formula & space group & functional & ΔH_f [eV per atom] \\
\hline
CdAlBiTe & R3m & r2SCAN+rVV10 & -0.05 \\
Sc6Sb5Se & C2/m, no. 12 & DFT-r2SCAN & -1.24 \\